Computed values

Al2B2N3P [Pmm2]
functional: r2SCAN
DOS within ~0.2 eV of EF: 0.148 states/eV per atom